HSE06 on r2SCAN geometries predicts that an In atom (bonded to 6 O; to 5 O without the defect; 3.06 Å from the defect) at interstitial H (charge -1; as a hydroxyl; nearest metals Zn at 2.5 Å, In at 2.7 Å, Zn at 2.7 Å, Zn at 2.8 Å and In at 3.1 Å) in amorphous phase of In-Ga-Zn-O with 2:1:3 cation stoichiometry (remark: such values missed their lab check, which had only other elements; a learned potential made the glass; metals trap two of the electrons, and in HSE06 such forms are almost never as stable as charge +1; includes a lasting rearrangement of the glass) has a C_Q (e²qQ/h) of ¹¹⁵In of 305 MHz.

LAK on r2SCAN geometries predicts that an In atom (bonded to 6 O; 3.69 Å from the defect) at an O vacancy holding one H (charge +1; as H on metal; the missing O was bonded to 1 In, 1 Ga and 2 Zn; nearest metals Ga at 1.8 Å, Zn at 2.2 Å, In at 2.5 Å, Zn at 2.9 Å and Ga at 3.2 Å) in amorphous phase of In-Ga-Zn-O with 1:1:2 cation stoichiometry (remark: such values missed their lab check, which had only other elements; a learned potential made the glass) has a C_Q (e²qQ/h) of ¹¹⁵In of -169 MHz.

r2SCAN with semicore states predicts that an In atom (bonded to 6 O at 2.09 to 2.54 Å) (the lower in coupling of 2 such) in amorphous In2O3 (quenched, defect-free, sample ID 5) (remark: such values missed their lab check, which had only other elements; a learned potential made the glass) has a C_Q (e²qQ/h) of ¹¹⁵In of 190 MHz.

LAK on r2SCAN geometries gives an In atom (bonded to 5 O and 1 H; to 6 O without the defect; 2.01 Å from the defect) at an O vacancy holding one H (charge +1; as H on metal; the missing O was bonded to 3 In; nearest metals In at 2.1 Å, In at 2.3 Å, In at 2.5 Å, Zn at 3.4 Å and In at 3.5 Å) in amorphous phase of In-Ga-Zn-O with 5:1:6 cation stoichiometry (remark: such values missed their lab check, which had only other elements; a learned potential made the glass) a C_Q (e²qQ/h) of ¹¹⁵In of -304 MHz.

LAK on r2SCAN geometries gives an In atom (bonded to 5 O at 2.05 to 2.19 Å) (the higher in coupling of 2 such) in amorphous phase of In-Ga-Zn-O with 4:1:1 cation stoichiometry (quenched, defect-free, sample ID 5) (remark: such values missed their lab check, which had only other elements; a learned potential made the glass) a C_Q (e²qQ/h) of ¹¹⁵In of 244 MHz.

r2SCAN with semicore states predicts that an In atom (bonded to 6 O at 2.12 to 2.26 Å) in amorphous In-Zn oxide (In:Zn = 1:1) (defect-free, quenched sample 6) (remark: such values missed their lab check, which had only other elements; a learned potential made the glass) has a C_Q (e²qQ/h) of ¹¹⁵In of -73 MHz.

LAK on r2SCAN geometries predicts that an In atom (bonded to 6 O; 2.92 Å from the defect) at interstitial H (charge +1; as a hydroxyl; nearest metals Ga at 2.5 Å, Ga at 2.6 Å, In at 2.8 Å, Ga at 2.8 Å and In at 2.9 Å) in indium gallium oxide (amorphous, 1 In per 5 Ga) (remark: such values missed their lab check, which had only other elements; a learned potential made the glass) has a C_Q (e²qQ/h) of ¹¹⁵In of -261 MHz.

r2SCAN predicts that an In atom (bonded to 5 O; to 6 O without the defect; 2.83 Å from the defect) at an O vacancy holding one H (charge +1; as H on metal; the missing O was bonded to 3 In and 1 Ga; nearest metals Ga at 1.9 Å, In at 2.3 Å, In at 2.5 Å, In at 2.8 Å and In at 3.5 Å) in amorphous In-Ga-Zn oxide (In:Ga:Zn = 10:1:1) (remark: such values missed their lab check, which had only other elements; a learned potential made the glass) has a C_Q (e²qQ/h) of ¹¹⁵In of 262 MHz and an EFG asymmetry parameter η of 0.20.

r2SCAN predicts that an In atom (neighbours O at 2.14, 2.15, 2.19 and 2.25 Å; H at 1.76 Å; nearest metal Ga at 3.22 Å; 1.76 Å from the defect) at an O vacancy holding one H (charge -1; as H on metal; the missing O was bonded to 1 In, 1 Ga and 1 Zn; nearest metals Zn at 1.7 Å, Ga at 1.9 Å, In at 2.6 Å, Ga at 3.0 Å and Ga at 3.4 Å) in amorphous In-Ga-Zn oxide (In:Ga:Zn = 1:2:1) (remark: such values missed their lab check, which had only other elements; a learned potential made the glass; it may ionize in a larger cell; metals trap two of the electrons, and in HSE06 such forms are almost never as stable as charge +1) has a C_Q (e²qQ/h) of ¹¹⁵In of -328 MHz and an EFG asymmetry parameter η of 0.49.

LAK on r2SCAN geometries predicts that an In atom (bonded to 6 O at 2.16 to 2.28 Å) in amorphous phase of In-Ga-Zn-O with 2:3:1 cation stoichiometry (quenched, defect-free, sample ID 3) (remark: such values missed their lab check, which had only other elements; a learned potential made the glass; the sign means little, as η is near 1) has a C_Q (e²qQ/h) of ¹¹⁵In of 153 MHz.

LAK on r2SCAN geometries gives an In atom (bonded to 5 O; 3.34 Å from the defect) at an O vacancy (charge +2; the missing O was bonded to 3 In and 1 Zn; nearest metals Zn at 2.1 Å, In at 2.5 Å, In at 2.6 Å, In at 2.8 Å and Zn at 3.1 Å) in amorphous phase of In-Ga-Zn-O with 5:1:3 cation stoichiometry (remark: such values missed their lab check, which had only other elements; a learned potential made the glass; includes a lasting rearrangement of the glass) a C_Q (e²qQ/h) of ¹¹⁵In of 159 MHz.

r2SCAN gives an In atom (with a share of the trapped electrons; neighbours O at 2.08, 2.11, 2.26 and 2.34 Å; nearest metal Ga at 2.62 Å; 5.64 Å from the defect) at interstitial H (charge -1; as a hydroxyl; nearest metals Zn at 2.4 Å, Ga at 2.4 Å, Ga at 2.4 Å, Ga at 2.5 Å and Ga at 2.7 Å) in amorphous phase of In-Ga-Zn-O with 1:4:1 cation stoichiometry (remark: such values missed their lab check, which had only other elements; a learned potential made the glass; metals trap two of the electrons, and in HSE06 such forms are almost never as stable as charge +1; includes a lasting rearrangement of the glass) a C_Q (e²qQ/h) of ¹¹⁵In of -316 MHz and an EFG asymmetry parameter η of 0.80.

HSE06 on r2SCAN geometries gives an In atom (bonded to 5 O; to 6 O without the defect; 2.63 Å from the defect) at an O vacancy (charge 0; the missing O was bonded to 2 In and 2 Zn; nearest metals Zn at 1.4 Å, Zn at 1.5 Å, In at 2.4 Å, In at 2.6 Å and Zn at 3.6 Å) in amorphous In-Ga-Zn oxide (In:Ga:Zn = 3:1:1) (remark: such values missed their lab check, which had only other elements; a learned potential made the glass) a C_Q (e²qQ/h) of ¹¹⁵In of 180 MHz.

LAK on r2SCAN geometries predicts that an In atom (neighbours O at 2.10, 2.10, 2.21, 2.27 and 2.50 Å; H at 1.84 Å; nearest metal Ga at 3.10 Å; 1.84 Å from the defect) at interstitial H (charge -1; as H on metal; nearest metals In at 1.8 Å, In at 2.3 Å, Ga at 2.4 Å, Ga at 2.6 Å and Ga at 2.9 Å) in amorphous In-Ga oxide (In:Ga = 3:1) (remark: such values missed their lab check, which had only other elements; a learned potential made the glass; it may ionize in a larger cell; usually not the lowest form at this charge; the sign means little, as η is near 1) has a C_Q (e²qQ/h) of ¹¹⁵In of -272 MHz and an EFG asymmetry parameter η of 0.91.

LAK on r2SCAN geometries gives an In atom (bonded to 6 O; 3.63 Å from the defect) at an O vacancy (charge +2; the missing O was bonded to 2 In and 2 Ga; nearest metals Ga at 2.3 Å, In at 2.4 Å, Ga at 2.4 Å, In at 2.4 Å and Ga at 3.3 Å) in indium gallium oxide (amorphous, 1 In per 2 Ga) (remark: such values missed their lab check, which had only other elements; a learned potential made the glass) a C_Q (e²qQ/h) of ¹¹⁵In of -322 MHz.

r2SCAN predicts that an In atom (bonded to 5 O; to 6 O without the defect; 3.84 Å from the defect) at interstitial H (charge -1; as a hydroxyl; nearest metals In at 2.4 Å, In at 2.5 Å, In at 2.5 Å, In at 2.9 Å and Ga at 3.2 Å) in indium gallium oxide (amorphous, 2 In per 1 Ga) (remark: such values missed their lab check, which had only other elements; a learned potential made the glass; it may ionize in a larger cell; metals trap two of the electrons, and in HSE06 such forms are almost never as stable as charge +1; includes a lasting rearrangement of the glass) has a C_Q (e²qQ/h) of ¹¹⁵In of 153 MHz and an EFG asymmetry parameter η of 0.70.

LAK on r2SCAN geometries predicts that an In atom (bonded to 5 O at 2.02 to 2.54 Å) in indium gallium oxide (amorphous, 1 In per 1 Ga) (quenched, defect-free, sample ID 5) (remark: such values missed their lab check, which had only other elements; a learned potential made the glass) has a C_Q (e²qQ/h) of ¹¹⁵In of -291 MHz.

LAK on r2SCAN geometries predicts that an In atom (bonded to 5 O; to 6 O without the defect; 2.45 Å from the defect) at an O vacancy (charge 0; the missing O was bonded to 3 In and 1 Zn; nearest metals In at 2.0 Å, Zn at 2.4 Å, In at 2.5 Å, In at 2.5 Å and In at 3.0 Å) in amorphous phase of In-Ga-Zn-O with 1:3:6 cation stoichiometry (remark: such values missed their lab check, which had only other elements; a learned potential made the glass; it may ionize in a larger cell) has a C_Q (e²qQ/h) of ¹¹⁵In of -192 MHz.

HSE06 on r2SCAN geometries predicts that an In atom (bonded to 6 O; 3.39 Å from the defect) at interstitial H (charge -1; as H on metal; nearest metals In at 1.9 Å, In at 2.0 Å, In at 2.9 Å, In at 3.1 Å and In at 3.3 Å) in indium zinc oxide (amorphous, 5 In per 1 Zn) (remark: such values missed their lab check, which had only other elements; a learned potential made the glass; usually not the lowest form at this charge; includes a lasting rearrangement of the glass) has a C_Q (e²qQ/h) of ¹¹⁵In of -154 MHz.

LAK on r2SCAN geometries gives an In atom (bonded to 5 O; 3.69 Å from the defect) at an O vacancy with one H 3.7 Å away (charge -1; as H on metal; the missing O was bonded to 1 In and 2 Zn; the metals nearest to the vacant site are Zn at 1.7 Å, In at 1.8 Å, Zn at 1.8 Å, Zn at 3.0 Å and In at 3.4 Å) in indium zinc oxide (amorphous, 2 In per 1 Zn) (remark: such values missed their lab check, which had only other elements; a learned potential made the glass; it may ionize in a larger cell; metals trap two of the electrons, and in HSE06 such forms are almost never as stable as charge +1) a C_Q (e²qQ/h) of ¹¹⁵In of -169 MHz.

HSE06 on r2SCAN geometries predicts that an In atom (bonded to 5 O; to 6 O without the defect; 2.07 Å from the defect) at an O vacancy (charge 0; the missing O was bonded to 4 In; nearest metals In at 1.7 Å, In at 2.1 Å, In at 2.1 Å, In at 2.3 Å and Ga at 3.3 Å) in amorphous In-Ga-Zn oxide (In:Ga:Zn = 3:2:1) (remark: such values missed their lab check, which had only other elements; a learned potential made the glass) has a C_Q (e²qQ/h) of ¹¹⁵In of 247 MHz.